crystal, space group, method, result
Ga2AlNAs2, "I-4m2, No. 119", PET-OMat-S (machine-learned potential), elastic constant C44 55.06 GPa; Hill-averaged Poisson ratio 0.262; Vickers hardness HV from an empirical formula 6.990 GPa; polycrystalline longitudinal sound velocity 5.472 km s⁻¹; transverse wave speed cT in a polycrystalline solid 3.108 km s⁻¹; elastic Debye temperature θD 385.0 K
VPd2Cu intermetallic, "I4/mmm, No. 139", PBEsol+DMFT, largest screened d-shell local moment in the paramagnetic phase 1.382 μ_B; largest instantaneous d-electron local moment 2.326 μ_B; quasiparticle mass enhancement 2.221
TaCu intermetallic, "P4/nmm, No. 129", PET-OMat-S (machine-learned potential), formation enthalpy 0.13 eV atom⁻¹
In6BiSb2Te2Se, "C2/m, No. 12", DFT-HSE06, calculated band-gap energy 0.00 eV